ScInAlN3 in C2/c, No. 15 by DFT-PBEsol (remark: doubtful) => hole effective mass mh* harmonically averaged over directions 0.592 m_e
Cu2Al2STe3 in C2, P substituting for S, 1 in 4 by DFT (r2SCAN) => a-axis lattice constant 13.02 Å, b-axis lattice constant 5.836 Å, c 5.844 Å, mean dopant–neighbour distance over the 4 closest atoms 2.281 Å, ΔV/V (per-atom volumes) 0.161 %
VMo in Fd-3m, No. 227, neutral vanadium vacancy, 32-atom supercell by r2SCAN+D3(BJ) => electronic density of states near the Fermi level (within about 0.4 eV) 0.872 states/eV per atom
Ge5Si in P2_1, No. 4, neutral germanium vacancy (site 2 of 5), Si-rich limit, 24-atom supercell by DFT (r2SCAN) => formation energy 3.07 eV
Cu2Ti3O8 in C2/m, No. 12 by r2SCAN+D3(BJ) (remark: not the ground state) => calculated largest gap near EF 0.863 eV, calculated ε(lowest unoccupied) − ε(highest occupied) 0.863 eV
Cs2PoI6(111) in Fm-3m, No. 225, film thickness 6.8 Å by hybrid DFT (HSE06) => γ_surf 0.04 J/m2
Mg2AgGa8 in Cmmm, Sn substituting for Ga (site 3 of 3), 1 in 24 by DFT (r2SCAN) => electronic density of states near the Fermi level (within about 0.4 eV) 0.331 states/eV per atom
Y4PtZn2Al(11-20) in R-3m, No. 166, film thickness 9.9 Å by hybrid DFT (HSE06) (remark: doubtful: it includes the strain energy of another functional's geometry) => γ_surf 1.11 J/m2
Y2FeIrGa4 in Amm2, No. 38, neutral iridium-on-yttrium antisite (next to 2 Fe, 10 Ga, 3 Ir and 2 Y), 32-atom supercell by r2SCAN+rVV10 (remark: not the ground state) => electronic density of states near the Fermi level (within about 0.4 eV) 0.483 states/eV per atom, spin polarization near the Fermi level -16.10 %, net μ_spin per cell 9.568 Bohr magnetons, maximum spin magnetic moment on a single atom 2.661 Bohr magnetons
GdAu2In in Fm-3m, (110) surface, 9.8 Å film by DFT-PBEsol => γ_surf 1.06 J/m2
TiSi2C3 in Cm, No. 8, aluminum at the silicon position (site 1 of 4), substituted fraction x = 1/16 by DFT (LDA) => net μ_spin per cell 1 Bohr magnetons, maximum spin magnetic moment on a single atom 0.244 Bohr magnetons
Sr3Sn12P2Se13 in P1, far pair by DFT (r2SCAN) => minimum distance between the two phosphorus atoms 6.071 Å